First-principles data

ZrGeSSe3 [Cmc21], sheet, 1 layer / HSE03 / theoretical energy gap: 1.56 eV
Pb3SSe5Sn2 [C2/m] / r2SCAN / theoretical energy gap: 0.00 eV
Mg4Pd6SnPb intermetallic [C2/m] / r2SCAN / theoretical energy gap: 0.00 eV
cesium nickel hydride Cs2NiH4 [I4/mmm], (100) surface, 6.1 Å film / HSE06 / theoretical energy gap: 2.93 eV